Calculated properties

crystal; symmetry; system; theory; remark; result
amorphous In-Ga-Zn oxide (In:Ga:Zn = 1:1:4); -; "O atom (bonded to 1 In, 1 Ga and 1 Zn; 3.61 Å from the defect) at an O vacancy holding one H (charge -1; as H on metal; the missing O was bonded to 1 In and 2 Zn; nearest metals Zn at 1.6 Å, Zn at 1.8 Å, In at 1.8 Å, Zn at 2.8 Å and In at 2.9 Å)"; HSE06 on r2SCAN geometries; "such values missed their lab check; a learned potential made the glass; metals trap two of the electrons, and in HSE06 such forms are almost never as stable as charge +1"; ¹⁷O C_Q 4.95 MHz
the gas-phase protolysis AlH(CH3)Cl + HCl → AlHCl2 + CH4; -; -; PBE0-D3(BJ)//ωB97X-D3(BJ); -; ΔrH(298 K) -151.3 kJ mol⁻¹
amorphous In-Zn oxide (In:Zn = 1:5); -; "O atom (bonded to 1 In and 3 Zn; 2.20 Å from the defect) at interstitial H (charge +1; as a hydroxyl; nearest metals In at 2.5 Å, Zn at 2.5 Å, Zn at 2.6 Å, Zn at 2.8 Å and Zn at 2.8 Å)"; HSE06 on r2SCAN geometries; "such values missed their lab check; a learned potential made the glass; includes a lasting rearrangement of the glass"; ¹⁷O C_Q -3.52 MHz
the gas-phase dissociation SiCpF3 → SiCpF2 + F; -; -; CCSD(T)//ωB97X-D3(BJ); not checked against measurements; dissociation energy at 0 K 7.03 eV
surface reaction CF₃C(O)CC(CF₃)O* → CF₂C(O)CC(CF₃)O* + F* over θ-CuAl₂(101) (Al/Cu termination); -; -; RPBE//rev-vdW-DF2; -; activation energy from the adsorbed reactant 0.35 eV
thermal ALD of TiN on N/Ti-terminated TiN(100) from TiF4, then H2, then NH3; -; doses: 10 Pa for 2 s then 100 Pa for 10 s then 100 Pa for 10 s, with 5 s purges; a mean-field microkinetic model on RPBE//rev-vdW-DF2 (worse than guessing on published processes); "this model missed its lab check; the model lacks some of a nitride's states, so a lack of growth may be false; no growth of TiN; that may be false, as this functional puts deposition too far uphill"; "net growth per cycle (GPC) of N at 400 °C 0.00 atoms/nm²; net growth per cycle (GPC) of Ti at 400 °C 0.00 atoms/nm²"
GaAs(110) + 13.3 H/nm² (adsorbed on the bare surface); -; surface area of 1.35 nm² per cell; r2SCAN+rVV10; "a rebuilt layer, which a real surface needn't reach; from a provisional projection"; "bond-averaged ICOHP before surface treatment for the retained back bonds to arsenic of a raised surface gallium atom binding 2 added H -5.55 eV; bond-averaged ICOHP after modification between a lifted surface Ga bound to 2 added H and the As neighbours to which it is still back-bonded -4.37 eV"
Hf₀.₇₅Zr₀.₂₅O₂:Y (Pca2₁, 12.5% cation-site substitution, 3.12% of O sites vacant for charge balance); -; unstressed, disorder represented by a single Hf₂₁Zr₇Y₄O₆₂ quasirandom cell; LDA; not checked against measurements; average high-frequency dielectric constant ε∞ 5.07
amorphous InGaZnO_x (In/Ga/Zn molar ratio 1/3/2); -; "Ga atom (with a share of the trapped electrons; neighbours O at 1.84, 1.89 and 1.91 Å; nearest metal In at 2.70 Å; 1.37 Å from the defect) at an O vacancy with one H 3.8 Å away (charge -1; as H on metal; the missing O was bonded to 3 Ga; the metals nearest to the vacant site are Ga at 1.4 Å, In at 2.1 Å, Zn at 2.4 Å, Ga at 3.3 Å and Ga at 3.4 Å)"; HSE06 ΔSCF on r2SCAN geometries; "not checked against measurements; a learned potential made the glass; metals trap two of the electrons, and in HSE06 such forms are almost never as stable as charge +1; without the cell's charged background, about 0.2 eV higher per unit of positive charge"; ΔBE(Ga 2p) relative to the Ga mean in the defect-free film -0.64 eV
amorphous In-Ga mixed oxide with a molar In-to-Ga ratio of 2:1; -; O atom (bonded to 2 In and 1 Ga at 1.84 to 2.32 Å), sample 5, generated by quenching, no defect introduced; HSE06 on r2SCAN geometries; "such values missed their lab check; a learned potential made the glass"; ¹⁷O C_Q 3.92 MHz
substitutional Cu on the Ru site at the RuAl(110)/Ti(0001) coincidence interface; -; 1 solute per 1.26 nm², 10:18 surface unit cell match, twist angle 5.3°, Ti strain -2.2% and -4.2%; RPBE; "not checked against measurements; an idealized interface, with no sites tried inside the Ti"; energy change on moving the solute from a substitutional site in bulk RuAl to the most stable segregation site 0.07 eV
chd adsorbed on Mo(110) precovered with 8.0 Cl per nm²; -; 1.12 nm² cell, chd: 1,3-cyclohexadiene; RPBE//rev-vdW-DF2; "the same calculation in rev-vdW-DF2 missed its lab check on clean surfaces; it binds differently on the clean surface"; coverage-induced change in adsorption energy from the clean surface (positive if weaker) 1.23 eV
Si(111), with one Br on each top Si atom; -; etch step (*Si)3SiBr + HF(g) → (*Si)2SiBrF + *SiH (HF breaking the Si-Si back bond), 1.15 nm² cell; transition-state theory on r2SCAN+rVV10; "this method missed its lab check on barriers; a higher saddle may lie on the way; other bonds change too"; "log10(r/s⁻¹) for barrier crossing per vacant site from the gas at 1 Torr and 25 °C -36.5; log10(r/s⁻¹) for barrier crossing per vacant site from the gas at 1 Torr and 250 °C -19.7; log10(r/s⁻¹) for barrier crossing per vacant site from the gas at 1 Torr and 600 °C -10.6; decadic logarithm of the barrier-crossing rate constant in s⁻¹ from the adsorbed state at 25 °C -31.1; decadic logarithm of the barrier-crossing rate constant in s⁻¹ from the adsorbed state at 250 °C -13.1"
monoclinic zirconia; No. 14; N_O–Ti_Zr pair, charge 0, spin 1/2, on the O site with 3 Zr at a mean 2.09 Å, about C1 symmetry, nucleus: N with 1 Ti at 1.96 Å and 2 Zr at 2.18 to 2.24 Å, part of the defect and with the most spin; HSE06; this charge is never the stable one; "principal component of A(¹⁴N) with the smallest absolute value -17.4 MHz; principal component of A(¹⁴N) with the second-largest magnitude -17.6 MHz; largest-magnitude principal component of the nitrogen-14 hyperfine interaction 90.9 MHz; core spin-polarisation contribution to the ¹⁴N Fermi contact term -38.0 MHz"
Cl-substituted hexagonal La₂O₃(0001), initially bare, with 7.5 O per nm² each swapped for 2 Cl; -; reaction O(surface) + Cl2(g) → 2 Cl(surface) + 1/2 O2(g), surface area of 1.20 nm² per cell; HSE06//r2SCAN+rVV10; "not checked against measurements; a rebuilt layer, which a real surface needn't reach"; average ΔE of reaction over the coverage range from zero to the present coverage -2.09 eV
amorphous InGaZnO_x (In/Ga/Zn molar ratio 5/1/6); -; "O atom (bonded to 2 In and 2 Zn; 2.65 Å from the defect) at interstitial H (charge -1; as a hydroxyl; nearest metals In at 2.7 Å, Zn at 2.7 Å, Ga at 2.8 Å, Zn at 2.8 Å and Zn at 3.3 Å)"; LAK on r2SCAN geometries; "such values missed their lab check; a learned potential made the glass; it may ionize in a larger cell; metals trap two of the electrons, and in HSE06 such forms are almost never as stable as charge +1"; ¹⁷O C_Q 5.53 MHz
C-substituted perovskite BaZrO₃ (1 C on Zr sites per 8 formula units); -; R3m, cell relaxed at zero pressure; r2SCAN+rVV10; "not checked against measurements; its symmetry isn't settled"; "effective number of neighbours coordinating zirconium 5.5; maximum zirconium offset with respect to its site in the ideal structure 0.16 Å; average C bond length 1.293 Å; shortest C bond length 1.293 Å; effective number of neighbours coordinating carbon 3; maximum carbon offset with respect to its site in the ideal structure 1.17 Å"
alpha-quartz germanium dioxide; No. 152; Ti_Ge defect, charge +1, spin 1/2, about C1 symmetry, nucleus: Ti with 4 O at 1.76 to 1.99 Å, part of the defect, 1.99 Å from the atom with the most spin; DD-PBE0 on HSE06 geometries; "transition-metal guests' couplings missed their lab check; a lower, rearranged state exists; the orbital term is left out, and may be large"; dipolar hyperfine constant T for ⁴⁷Ti (A∥ = a_iso + 2T) -0.14 MHz
amorphous Si2N2O with 1.7 NH2, 3.4 OH and 3.4 NH per nm², after adsorbing 6.8 HF per nm²; -; 1.18 nm² cell; r2SCAN+rVV10; "a rebuilt layer, which a real surface needn't reach; from a provisional projection; one patch of a glass that a learned potential made; the starting surface has a lower form"; "ICOHP(F-Si), mean for added F bonded to 1 Si -8.88 eV; ICOBI_avg (F–Si) for added F with 1 F–Si bonds 0.66"
bond scission step AlI₃* → AlI₂* + I* on the Al/Rh-terminated (110) facet of RhAl at an initial coverage of 5.9 Cl* per nm²; -; in-plane cell area 1.01 nm²; harmonic transition-state theory on rev-vdW-DF2; "this method missed its lab check on clean surfaces' barriers; an adsorbate has partly split; a ligand has nearly left the adsorbed molecule; the saddle has no imaginary mode on a rigid slab; may be too fast, as any rise to the separated fragments isn't counted"; "200 °C forward rate constant, log10(k/s⁻¹) 8.6; 300 °C forward rate constant, log10(k/s⁻¹) 9.3; 400 °C forward rate constant, log10(k/s⁻¹) 9.7"
the aqueous cleavage of the Mo-N bond of MoO2(OH)-NHMoO2OH (a cluster model of the oxidised surface of a nitride of Mo) by OH⁻; -; 3 further explicit waters, etchant at 1 mol/L, hydrolysis; ωB97M-V/C-PCM//B3LYP-D4; "this method missed its lab check; includes the metal's uptake of water; the metal may hold too few waters; forms with a further bridge, which can be much lower, were left out"; "relative Gibbs energy of the pre-reactive complex (25 °C, separated reactants as zero) -103.1 kJ mol⁻¹; free energy barrier to Mo–N bond breaking measured from the isolated reactants at 25 °C -108.4 kJ mol⁻¹; relative Gibbs energy of the post-reaction complex (25 °C, separated reactants as zero) -171.8 kJ mol⁻¹"
polar orthorhombic (Pca21) HfO2 with Lu on 6.25% of the cation sites and compensating vacancies on 1.56% of the O sites; -; (111) film at -2% biaxial strain, one quasi-random Hf30Lu2O63 cell, single domain, axis 1 the long one and 3 along the polarization as counted from fluorite; PBEsol; not checked against measurements; "C11 416 GPa; C22 398 GPa; C33 391 GPa; C23 141 GPa; C13 142 GPa; C12 178 GPa"
Zn_2 cluster on the clean RuAl(110) surface; -; adsorbed without reacting with the surface; RPBE; the same calculation in r2SCAN+rVV10 missed its lab check; total energy difference, heaped or upright configuration minus flat-lying configuration 1.07 eV
F diffusion into the Si-terminated (112) surface of tetragonal MoSi₂; -; most weakly bound F adatom at a coverage of 9.7 atoms/nm² (8 per cell), the rest remaining adsorbed, from its most stable surface site to its most stable subsurface site within 2.15 Å of the surface; r2SCAN+rVV10 on rescaled rev-vdW-DF2 geometries; "not checked against measurements; a whole plane shifted sideways, so it may depend on the slab's size; a lower route may have been missed"; ZPE-uncorrected overall barrier 6.48 eV